Crystal	Symmetry	Functional	States at the Fermi level [per eV per atom]
ScTaC	Pmmn	r²SCAN	0.30
Ba2CuAuSb2	P-6m2	r2SCAN+rVV10	0.047
Nb2WMn	P4/mmm	r²SCAN	0.61
Y3AgAl3Sn2	P-62m	r²SCAN	0.38
WPt9Zn2	P4/mmm	r²SCAN	0.61
Y3SnCN	P-3m1	r²SCAN	0.32
Sr2Ag2Sn	P4/mbm	r²SCAN	0.41
Y5S7	C2/m	r²SCAN	0.12
Mo2Pd6Ag	P-6m2	r²SCAN	0.76
Sr2CaPdPt8	R-3m	r²SCAN	0.64
Zr3MnIr2	P4/mmm	r²SCAN	0.60
MnPdAuZn	I-4m2	r²SCAN	0.30